Simulation summary

a shorted capacitor of polar (Pca21) HfO2 (001) between W(110) electrodes (8 cation planes thick, bcc W strained to fit the film, abrupt single-domain model, polarization counted from cubic fluorite, with 1/2 O added and 1/2 H added for each outermost cation at its top interface, polarized away from the top interface) was studied in PBEsol with a finer k-mesh on r2SCAN+rVV10 geometries (remark: the same calculation in HSE06 missed its lab check), where its electron injection barrier at the electrode from which the polarization points away equals 1.75 eV, its electron barrier height for polarization directed toward the interface equals 2.08 eV, its depth of the valence-band maximum below the electrode Fermi level (P away from the interface) equals 2.64 eV and its hole injection barrier at the electrode to which the polarization points equals 2.31 eV.

Within PBEsol on r2SCAN+rVV10 geometries, a wurtzite-type ZnO(0001) layer contacted on both sides by grounded NiAl(110) electrodes (8-cation-plane slab, NiAl in the CsCl structure epitaxially strained to the slab, atomically abrupt contacts, no domain walls) (remark: the same calculation in HSE06 missed its lab check; carriers spilled into the film in r2SCAN+rVV10, so barriers and fields reflect a pinned band edge, not the interface) is found to have an electron injection barrier at the electrode from which the polarization points away of -1.07 eV, an electron barrier height for polarization directed toward the interface of -0.18 eV, a depth of the valence-band maximum below the electrode Fermi level (P away from the interface) of 1.77 eV and a hole injection barrier at the electrode to which the polarization points of 0.88 eV.

Within HSE06 band edges on the r2SCAN+rVV10 line-up, a short-circuited metal-insulator-metal stack (metal: Mo(110), insulator: wurtzite Al0.67Sc0.33N(0001)) (8 cation planes thick, ordered alloy with zigzag chains of the rarer cation, bcc Mo strained to fit the film, single domain, with Si in place of all the outermost cations at its top interface, polarized away from the top interface) (remark: this method missed its lab check; an interface reacted) is found to have an electron injection barrier at the electrode from which the polarization points away of 1.17 eV, an electron barrier height for polarization directed toward the interface of 1.69 eV, a depth of the valence-band maximum below the electrode Fermi level (P away from the interface) of 2.92 eV and a hole injection barrier at the electrode to which the polarization points of 2.40 eV.

Within HSE06 band edges on the r2SCAN+rVV10 line-up, a short-circuited TiN(111)/Hf0.5Zr0.5O2(001)/TiN(111) capacitor with N-terminated electrodes and monoclinic P21/c Hf0.5Zr0.5O2 (8 cation planes thick, ordered alloy, clamped to the polar phase's lattice, twofold axis a along the polar phase's long axis, rock-salt TiN strained to fit the film, abrupt single-domain model) (remark: this method missed its lab check; an electrode reconstructed) is found to have a ΦBn averaged over both interfaces of 2.29 eV and a hole barrier height averaged over both interfaces of 3.16 eV.